Simulation summary

When Mg3MoAs2S2 (space group P63/mmc, No. 194) is calculated with DFT (r2SCAN), the V/N is 17.8 A^3/atom.